DFT results

near-interface W_Ga in an a-SiO2/a-InGaZnO4 stack, 2.7 Å into the a-InGaZnO4 from interface 1 | HISS (remark: one site in one model; shallow levels aren't counted; includes a wider rearrangement of the stack) | most stable charge state over the full EF range of the a-InGaZnO4 bandgap 3 e